First-principles data

1. Ge9C (Cm), neutral vacant germanium site (site 4 of 5), 30 atoms per supercell: GFN1-xTB (tight binding) mean density of states in a window of roughly ±0.4 eV centred on E_F 0.303 states/eV per atom
2. spinel copper cobaltite, neutral vacant oxygen site, 28 atoms per supercell: GGA-PBEsol mean density of states in a window of roughly ±0.4 eV centred on E_F 0.870 states/eV per atom, electron spin polarization in an energy window around E_F -30.17 %, total magnetic moment per cell 3.678 μB, largest local magnetic moment (spin contribution) 0.327 μB